First-principles data

formula & space group & case & experimental value & theory & ΔE$_f$ [eV per atom] \\
\hline
tetragonal FrAl(NH$_2$)$_4$ & P4/n & - & - & r2SCAN+rVV10 & -0.59 \\
hexagonal BaFe$_4$O$_7$ & P6$_3$/m & - & - & r2SCAN+U & -1.99 \\
orthorhombic La$_2$Ni$_2$In & Pbam & - & - & r²SCAN & -0.45 \\
kotoite-type Co$_3$(BO$_3$)$_2$ & - & - & - & r2SCAN+U & -1.93 \\
Zr$_{0.375}$Hf$_{0.625}$O$_2$ & P2$_1$/c & random substitutional alloy & - & r²SCAN & -3.78 \\
alpha-FeF$_3$ & - & - & formation enthalpy = -1042 kJ/mol (trigonal) & r2SCAN+U & -2.64 \\
tetragonal BaScGe & P4/nmm & - & - & r2SCAN+rVV10 & -0.72 \\
rhombohedral MgPdF$_6$ & R-3 & - & - & r²SCAN & -2.36 \\
ZnSi(As$_{0.375}$P$_{0.625}$)$_2$ & I-42d & random substitutional alloy & - & r²SCAN & -0.35 \\
Sr2V0.25Mn0.75O4 & I4/mmm & random alloy & - & r2SCAN+U & -2.81 \\
GaAlSb (Ga content 75.6%) & F-43m & random substitutional alloy & - & r2SCAN+rVV10 & -0.21 \\
orthorhombic ScTeSe & Cmcm & - & - & r2SCAN+rVV10 & -1.43 \\
ScSe$_{0.5}$As$_{0.5}$ & Fm-3m & random substitutional alloy & - & r²SCAN & -1.75 \\
Pb0.867Hg0.133Te & Fm-3m & random alloy & - & r2SCAN+rVV10 & -0.42 \\
ZnNi2Te3 & P21/m & - & - & r2SCAN+rVV10 & -0.21 \\
tetragonal Ca$_2$NiN$_2$ & I4/mmm & - & - & r²SCAN & -0.85 \\
marcasite-type RuAs2 & Pnnm & - & - & r²SCAN & -0.45 \\
InAlP (In content 89.2%) & F-43m & random substitutional alloy & - & r2SCAN+rVV10 & -0.39 \\
tetragonal ordered Mg$_{0.75}$Zn$_{0.25}$O & P4/mmm & - & - & r²SCAN & -2.62 \\
LuV$_{0.5}$Cr$_{0.5}$O$_3$ & Pnma & random substitutional alloy & - & r2SCAN+U & -3.22 \\
triclinic AgMgBr$_4$ & P-1 & - & - & r2SCAN+rVV10 & -0.99 \\
WTeSe & P6$_3$/mmc & random substitutional alloy & - & r2SCAN+rVV10 & -0.33 \\
ScNb$_{0.9}$Ta$_{0.1}$O$_4$ & P2/c & random substitutional alloy & - & r²SCAN & -3.37 \\
triclinic Tl$_2$AuAsBr$_6$ & P1 & - & - & r2SCAN+rVV10 & -0.58 \\